| compound | symmetry | case | theory | volume per atom [A^3/atom] |
|---|---|---|---|---|
| AcGaF6 | R-3m | 12 GPa | r2SCAN+SOC | 11.7 |
| SnSi2Ge3 | I-4m2 | +1% uniaxial strain along [001] | GFN1-xTB (tight binding) | 24.6 |
| Ga4As3Sb | I-42m | - | PBEsol+D3(BJ) | 23.6 |
| BaPt4Cd | F-43m | +2% biaxial strain in the (001) plane | r2SCAN-L | 20.4 |
| CsLiSnBr4Cl2 | C2 | -3% (001) biaxial strain | r²SCAN | 34.7 |
| Mg3NSb | Pm-3m | -1.6% biaxial strain in the (001) plane | r²SCAN | 16.0 |
| Ir2SbAsSe2 | P21 | -0.75% uniaxial deformation along [001] | PBEsol | 18.5 |
| CaZnAl | C2/m | - | PET-MAD-S 1.6 (machine-learned potential) | 21.4 |
| Pb4SSeTe2 | R-3m | - | B3LYP+SOC | 33.0 |
| PdSe2Br2Cl4 | P-1 | - | r2SCAN+D3(BJ) | 28.3 |
| Cu2ZnGeTe3S | Cm | - | SevenNet-0 (machine-learned potential) | 25.6 |
| In7P3As4 | R3m | - | PET-OMAD-S (machine-learned potential) | 27.0 |
| SnGe4C | P3m1 | - | PET-MAD-S 1.6 (machine-learned potential) | 21.0 |
| AuSnAs | P3m1 | - | PET-OMAD-S (machine-learned potential) | 21.4 |
| CrNi4 | I4/m | - | r²SCAN | 10.5 |
| Sc2InSbTe6 | Cm | - | LDA | 29.7 |